Computed values

Ba$_{5}$Sb$_{4}$ (space group Cmce)
functional: r²SCAN+rVV10
calculated E$_{g}$: 0.46 eV

Al$_{6}$CuIr (space group P4/mmm)
functional: PBEsol
calculated E$_{g}$: 0.00 eV

Hf$_{3}$GeO$_{8}$ (space group I-42m)
functional: HSE06
calculated E$_{g}$: 6.37 eV

Cs$_{2}$LaKI$_{6}$ (space group R3), in the unit cell of KLaTl$_{2}$I$_{6}$
functional: PBEsol+D3(BJ)
calculated E$_{g}$: 3.47 eV

AlCoMnTa (space group F-43m)
functional: r²SCAN0
calculated E$_{g}$: 2.42 eV

ordered Ti$_{1.5}$Zr$_{1.5}$Au (space group R32), in the unit cell of Ti$_{3}$Nb$_{3}$Au$_{2}$
functional: HISS
calculated E$_{g}$: 0.00 eV

In$_{3}$MgBa$_{2}$ (space group Cm), at 2 gigapascals
functional: HSE12s+SOC
calculated E$_{g}$: 0.00 eV

Fe5Ge (space group C2/m)
functional: HSE06
calculated E$_{g}$: 0.00 eV

SnCu$_{2}$Br$_{6}$ (space group R-3)
functional: vdW-DF2
calculated E$_{g}$: 0.00 eV

ordered Na$_{0.5}$Li$_{0.5}$VS$_{2}$ (space group P-3m1), in the unit cell of NaLiTa$_{2}$S$_{4}$
functional: HSE06
calculated E$_{g}$: 0.51 eV

1T-VSe$_{2}$ (space group P-3m1), +1% axial strain in the [0001] direction
functional: AM05+SOC
calculated E$_{g}$: 0.00 eV

SnCdAg$_{2}$STe$_{3}$ (space group Cm), under uniaxial strain of -3% in the [010] direction, other dimensions fixed
functional: HSE06
calculated E$_{g}$: 0.49 eV

YTeBr (space group Pmmn)
functional: GW (G0W0 from HSE06)
calculated E$_{g}$: 2.61 eV

Zn$_{4}$BeS$_{5}$ (space group I-4m2)
functional: AM05
calculated E$_{g}$: 2.56 eV

Cs2K2Mg4SbP3 (space group I4mm)
functional: HSE06
calculated E$_{g}$: 1.85 eV

PtSnTi$_{2}$S$_{8}$ (space group P3m1)
functional: r²SCAN0
calculated E$_{g}$: 1.75 eV